| compound | system | functional | remark | static k value |
|---|---|---|---|---|
| tetragonal yttrium oxide fluoride | [110]–[001] shear strain: +1.5% | DFT-PBEsol | doubtful: the differences between the cells may be largely numerical noise or rounding | 14.8 |